According to HSE06 on r²SCAN geometries, an O atom (neighbours Ga at 1.82 Å (which has 3 O), Zn at 1.91 Å (4 O), Zn at 1.91 Å (4 O); 3.28 Å from the defect) at an O vacancy (charge +1; the missing O was bonded to 1 Ga and 2 Zn; nearest metals Ga at 1.8 Å, Zn at 1.9 Å, Zn at 2.2 Å, Zn at 3.2 Å and Zn at 3.5 Å) in a-InGaZnO4 (low density, 5.53 g/cc) (remark: a learned potential made the glass; this form is never the stable one in HSE06) has a Ns↑ − Ns↓ in the atom's PAW sphere of 0.009 electrons and a np↑ − np↓ within the atomic PAW sphere of 0.059 electrons.